We ran harmonic transition-state theory on RPBE//rev-vdW-DF2 on the reaction SiI* + H* → HI* + Si* on Mo/Si-terminated tetragonal MoSi2(110) (remark: no saddle was found on the path) and found that its base-10 logarithm of the per-site forward rate constant in s⁻¹ at 200 °C and unit coverages is 2.1, its base-10 logarithm of the per-site forward rate constant in s⁻¹ at 300 °C and unit coverages is 4.2, its base-10 logarithm of the per-site forward rate constant in s⁻¹ at 400 °C and unit coverages is 5.7 and its log10 of the reverse rate constant in s⁻¹ at 300 °C, per site at unit coverages is 11.1.

We ran r²SCAN+rVV10 on the ligand transfer Cl* + HCOOH → HCOO* + HCl, which hands HCOO to a top Ga atom (originally bonded to 3 N and 2 Cl) on GaN(0001) at θ(Cl) = 0.75 ML with respect to top-layer Ga (1.05 nm² surface cell) (remark: this method missed its lab check on barriers; a higher saddle may lie on the way; other bonds change too; the polar slab has an unscreened field) and found that its reverse barrier height referenced to the adsorbed products is 0.08 eV.

We ran r²SCAN+rVV10 on the reaction La-O-H* + GaMe3 → La-O-GaMe2* + CH4 (next cycle's ligand exchange; following O-H* + LaCp3 → O-La(C5H5)2* + CpH and then O-La(C5H5)2* + H2O → O-La(C5H5)(OH)* + CpH and then O-La(C5H5)(OH)* + H2O → O-La(OH)2* + CpH; the grafted La is bonded to two O and two OH of the surface) on α-cristobalite SiO2(101) with 4.9 single silanols per nm² (1.63 nm² cell) (remark: the starting surface has a lower form) and found that its d(Ga–O) of the new bond in the product is 1.78 Å.

When an In atom (bonded to 6 O; 3.56 Å from the defect) at interstitial H (charge +1; as a hydroxyl; nearest metals In at 2.4 Å, In at 2.6 Å, Ga at 3.0 Å, In at 3.1 Å and In at 3.3 Å) in amorphous 3:2:1 indium-gallium-zinc oxide is calculated with LAK on r²SCAN geometries (remark: such values missed their lab check, which had only other elements; a learned potential made the glass), the ¹¹⁵In quadrupole coupling C_Q (eQV_zz/h) is -206 MHz.

When substitutional platinum on the tin site (PtSn) in rutile tin(IV) oxide (charge +1, spin 1/2, about D2h symmetry, nucleus: Sn with 6 O at 2.06 to 2.11 Å, 3.73 Å from the atom with the most spin, mean of 4 alike) is calculated with HSE06 hybrid DFT, the integrated spin magnetization in the atom's Voronoi volume is 0.000 electrons.

When the gas-phase reaction MoCp2 + Si(OH)2(OSiH3)2 → MoH(OSi(OH)(OSiH3)2)Cp2 (second reactant: a molecular model of a geminal silanol; surface modeled: silica) is calculated with PW6B95-D3(BJ)//ωB97X-D3(BJ) (remark: not checked against measurements), the ΔrH(298 K) is -132.8 kJ mol⁻¹.

We ran PBE0-D3(BJ)//ωB97X-D3(BJ) on the reactant complex of the gas-phase abstraction Ru(acac)3 + CH3 → Ru(CH3C(O)CHC(CH2)O)(acac)2 + CH4 (triplet; acac: acetylacetonate) (remark: not checked against measurements) and found that its enthalpy minus the summed enthalpies of the isolated reactants, all at 298 K is -9.2 kJ mol⁻¹.

We ran HSE06 hybrid DFT on Rh on Ca's site in CaF2 in Fm-3m (remark: less sure for a partly filled d or f shell; the host's gap may be too narrow) and found that its charge-state transition level (-1/-2) referenced to the VBM is 8.26 eV, its charge-state transition level (-1/-2) under the CBM is 1.19 eV, its charge-state transition level (-2/-3) referenced to the VBM is 8.65 eV and its charge-state transition level (-2/-3) under the CBM is 0.79 eV.

When a Ga atom (bonded to 4 O; 3.14 Å from the defect) at an O vacancy (charge +2; the missing O was bonded to 3 Ga; nearest metals Ga at 2.0 Å, Ga at 2.2 Å, Ga at 2.6 Å, Ga at 3.1 Å and Ga at 3.4 Å) in Ga2O3 (amorphous) is calculated with r2SCAN meta-GGA (remark: such values missed their lab check; a learned potential made the glass), the C_Q(⁷¹Ga) is 12.2 MHz and the asymmetry parameter η of the electric field gradient tensor is 0.38.

We ran rev-vdW-DF2 on SnSSe on SnSe2 with the S plane at the interface (S-Sn-Se upward), sliding from AbC AcB to AbC BaC stacking (stacking listed bottom to top, anions in uppercase, layers strained to a common in-plane lattice constant) (remark: not checked against measurements; sensitive to the choice of valence shells) and found that its Eb (AbC BaC stacking) is 18.21 meV/Å^2, its interlayer sliding barrier, starting from the AbC BaC stacking is 26.83 meV per unit cell, its area-normalized sliding barrier from AbC BaC stacking is 2.150 meV/Å^2, its interlayer sliding barrier, starting from the AbC AcB stacking is 20.52 meV per unit cell and its maximum lateral shear stress between the layers, starting from AbC BaC stacking is 493 MPa.

When the reaction HCOOH* → HCO* + OH* on Ir(211) precovered with 1.6 (MeCp) per nm² (1.82 nm² cell) is calculated with optB88-vdW//rev-vdW-DF2 (remark: the same calculation in rev-vdW-DF2 missed its lab check on clean surfaces' barriers; the clean surface's cell may differ in width), the transition-state energy relative to that on the clean surface, both referenced to the gas phase is -0.02 eV.

We ran HSE06 hybrid DFT on the hydrogen–calcium complex (H_{i}–Ca_{Al}) in α-aluminium oxide in R-3c (charge +1, spin 1/2, about C1 symmetry, nucleus: O with 4 Al at 1.86 to 1.99 Å, 2.58 Å from the atom with the most spin) and found that its principal component of A(¹⁷O) with the smallest absolute value is 1.14 MHz, its ¹⁷O principal hyperfine coupling constant (middle by magnitude) is 1.17 MHz, its ¹⁷O A-tensor eigenvalue of largest magnitude is -14.1 MHz and its core spin-polarisation contribution to A_iso(¹⁷O) is 4.00 MHz.